Computed values

| Compound | Space group | System | Theory | Remark | Surface energy [J m-2] |
|---|---|---|---|---|---|
| cadmium germanium nitride | I-42d, no. 122 | (101) facet | r2SCAN | may be polar | 2.06 |
| In3SbSe3 | Pnma, no. 62 | (301) facet | r2SCAN+rVV10 | - | 0.61 |
| In14NbTe14 | P-1 | (10-1) surface | r2SCAN+rVV10 | perhaps lowered by a distortion | 0.40 |
| Y2Zr2O6ClF | R-3m, no. 166 | (0001) facet | r2SCAN+rVV10 | - | 0.15 |
| Ti2TaO2N | Pmm2 | (011) surface | r2SCAN | - | 2.11 |
| ReIrGa5Si | C2/m, no. 12 | (20-1) facet | r2SCAN | - | 1.02 |
| CuAl2PN4 | I-4 | (101) surface | r2SCAN | - | 2.27 |
| YZrOs4 | P63mc | (21-30) surface | r2SCAN | - | 2.57 |
| Hf15OsO32 | P1, no. 1 | (20-1) facet | r2SCAN | may be polar | 1.60 |
| lithium sulfide | P4_2/mnm, no. 136 | (210) facet | r2SCAN | - | 0.40 |
| alpha-sodium molybdate | - | (210) facet | r2SCAN | - | 0.62 |
| Si3O3N2 | Cmc2_1, no. 36 | (111) facet | r2SCAN | - | 2.27 |
| CdSiN2 | Pna2_1, no. 33 | (210) facet | r2SCAN | may be polar | 1.88 |
| ordered Ga0.75Al1.25O3 | R3, no. 146 | (0001) facet | r2SCAN | - | 1.59 |
| LaCu7In6O14 | R-3, no. 148 | (12-32) facet | r2SCAN | - | 0.74 |
| ZrBi2 | I4/mcm | (101) surface | r2SCAN | - | 0.85 |
| GeSiB5 | C2, no. 5 | (021) facet | PBEsol | may be polar | 2.48 |
| CsCl-type ScRu | - | (310) facet | r2SCAN | - | 2.20 |
| Ca7Sc2O10 | P-1 | (120) surface | r2SCAN | - | 0.80 |
| Ca8Ta16O31 | Pm, no. 6 | (001) facet | r2SCAN | may be polar | 1.32 |
| Ba2MoO3F4 | Cc | (010) surface | r2SCAN | - | 0.49 |
| ordered Na0.5Li0.5ScTe2 | P-3m1, no. 164 | (0001) facet | r2SCAN+rVV10 | may be polar | 0.91 |
| VGaGe | Fdd2, no. 43 | (113) facet | r2SCAN | - | 1.41 |
| SrCa2SnTe4 | I4/mmm | (100) surface | r2SCAN | - | 0.28 |